{"compound": "surface of amorphous HfO2, initially bare, where 2.5 O per nm² are each replaced by 2 Cl", "system": "recoil ejection of HfCl4 from the surface, HfCl4 (bridging ligands included) given a 12.88 eV kick normal to and out of the surface, 2 Hf-O and 4 Cl-Hf bonds to the surface, Hf lying 2.38 Å below the top atom, 1.19 nm² lateral cell, 0 K, one MD run", "method": "r2SCAN molecular dynamics", "remark": "may be off, as the trajectory didn't conserve energy well; a learned potential made the glass", "restoring force on the HfCl4 group at t = 287.03 fs [eV/Å]": 0.16}